{"compound": "gaseous Zr(OiPr)4⁻", "system": "doublet, anion of: tetraisopropoxozirconium", "method": "ωB97X-D3(BJ)", "remark": "the ion is at best metastable", "shortest Zr–O bond length (central atom to ligand) [Å]": 2.020, "longest centre–ligand distance r_max(Zr–O) [Å]": 2.045, "smallest angle between two Zr–O bonds at the same Zr atom [deg]": 89, "max. bond angle O-Zr-O [deg]": 154}
{"compound": "gaseous Ni(dmap)2", "system": "10 Pa in 100 Pa of N2, dmap: 1-dimethylamino-2-propoxide", "method": "unimolecular rate theory on CCSD(T)//PBE0-D3(BJ)", "remark": "the same calculation in ωB97M-V missed its lab check on main-group rates; faster routes may be missing; the fastest channel needs a change of spin, so may be far slower; a ground state's spin is unsure", "log10(k_tot/s⁻¹) for one-step unimolecular decomposition at 100 °C": -14.8, "log10(k_tot/s⁻¹) for one-step unimolecular decomposition at 200 °C": -6.8, "log10(k_tot/s⁻¹) for one-step unimolecular decomposition at 300 °C": -1.6, "log10(k_tot/s⁻¹) for one-step unimolecular decomposition at 400 °C": 0.8, "decomposition temperature at a total one-step unimolecular rate of 0.01 s⁻¹ [°C]": 290}